First-principles data

We ran LAK on r²SCAN geometries on a Zn atom (neighbours O at 1.91, 1.93, 2.07 and 2.08 Å; nearest metal Ga at 2.81 Å; 3.98 Å from the defect) at interstitial H (charge 0; as H on metal; nearest metals Zn at 1.7 Å, In at 2.4 Å, Zn at 2.7 Å, Zn at 3.0 Å and Zn at 3.8 Å) in amorphous InGaZnO4 of low density (5.53 g/cm³) (remark: a learned potential made the glass; the structure isn't a minimum in HSE06; this form is never the stable one in HSE06) and found that its local s spin magnetization inside the PAW sphere is 0.002 electrons, its spin-up minus spin-down p occupancy of the atom's PAW sphere is 0.003 electrons and its local d spin magnetization in the PAW sphere is 0.007 electrons.

When a complex of the Si vacancy and H at an interstitial site (V_{Si}–H_{i}) in quartz (SiO2) in P3_221 (charge -3, atom: O with 1 H at 1.06 Å and 1 Si at 1.58 Å, 1.1 Å from the defect) is calculated with DFT (r2SCAN), the ground-state partial charge on oxygen from Bader analysis is -1.52 e and the Δq_Bader(O) relative to the pristine bulk is 0.10 e.